Calculated properties

HSE predicts that F on N's site next to a vacancy of Ga in wurtzite GaN (P63mc) (charge +1, spin 1, about Cs symmetry, nucleus: Ga with 4 N at 1.87 to 1.98 Å, 4.68 Å from the atom with the most spin) (remark: the ground state is unsure; the isotropic part lacks core polarization) has a ⁶⁹Ga isotropic hyperfine coupling of -10.4 MHz and a ⁶⁹Ga anisotropic hyperfine parameter b (A∥ = a + 2b) of 0.75 MHz.